low-density a-InGaZnO4 model with ρ = 4.75 g·cm⁻³, In atom (bonded to 5 O at 2.09 to 2.16 Å), melt-quench model no. 5, without defects by HSE06 on r2SCAN geometries (remark: such values missed their lab check, which had only other elements; a learned potential made the glass) => ¹¹⁵In NQCC (C_Q) 346 MHz